AlGa4P5 in I-4m2, tetragonal
functional: DFT (PBE)
isotropic aggregate V_S: 3.705 km/s
elastic-constant Debye temperature T_D: 444.0 K